DFT results

1. F⁻ attack on a Si(OSiH3)F2-OSiH3 cluster representing SiO2 with Si–O bond rupture in aqueous medium, etchant 1 mol dm⁻³, 1 additional explicit solvent water, associative mechanism: ωB97M-V/SMD//B3LYP-D4 (remark: this method missed its lab check; the change with temperature is unreliable; with so few waters the barrier may be far off) Gibbs energy barrier at 80 °C (largest rise from the reactants or any minimum reached first) 87.9 kJ/mol, log10 of the Eyring rate per bond in s⁻¹ (80 °C, 1 mol/L of etchant) -0.1
2. SiON wet-etch step in which H2F3⁻ cleaves the Si-O bond of the model cluster Si(NH2)2(OH)-OSiH3 in water, plus 3 explicit H2O, etchant conc. 1 M, proceeding associatively: ωB97M-V/SMD//B3LYP-D4 (remark: this method missed its lab check; the change with temperature is unreliable; probably overstates the barrier, as another protonated group would leave first) Gibbs energy barrier at 80 °C (largest rise from the reactants or any minimum reached first) 97.3 kJ/mol, log10 of the Eyring rate per bond in s⁻¹ (80 °C, 1 mol/L of etchant) -1.5